Simulation summary

| crystal | symmetry | theory | remark | energy relative to the composition-weighted average of SnO$_2$ and TiO$_2$ in their P42/mnm forms [meV atom⁻¹] |
|---|---|---|---|---|
| TiSnO$_4$ | I4$_1$md, No. 109 | LDA | doubtful: it includes the strain energy of another functional's geometry | 44.73 |